Computed values

crystal, system, method, remark, "W 4f7/2 binding energy (referenced to the Fermi level, calibrated to one measured line) [eV]", W 4f7/2 relative binding energy (substrate line set to zero) [eV]
clean W(110), "surface W atom (bonded to 10 W, and to F of the adsorbate; level with the adsorbate-free surface's top heavy atom; one of 4 alike) beside intact adsorbed MoF6, surface coverage 0.88 nm⁻²", PBEsol ΔSCF on r2SCAN+rVV10 geometries, "its lab check passed, but had no case like this; partly dissociated, with a bond stretched by over 18%; at best metastable, as a reacted form is lower", 31.45, 0.06